At the r2SCAN level, dissolved Sn in WC [P6̄m2, #187] (Δμi ≤ 0 and vacancy E_f ≥ 0 as the only bounds on the rich limits, no limits from other compounds) (remark: this method missed its lab check) shows an activation energy for W-vacancy-mediated diffusion at equilibrium under W-rich conditions, referenced to the most stable site of 9.77 eV and a Q (V_W mechanism, equilibrium, C-rich, from the most stable site) of 9.31 eV.